Q: What does r²SCAN+rVV10//rev-vdW-DF2 give for the reaction dmap* + HCOOH* → Hdmap* + HCOO* on Cu(111) (Hdmap: 1-dimethylamino-2-propanol, dmap: 1-dimethylamino-2-propoxide) (remark: the same calculation in rev-vdW-DF2 missed its lab check; no saddle, as the path falls straight to the products)?
A: The energy of the proposed path's top above the separately adsorbed reactants is 0.10 eV.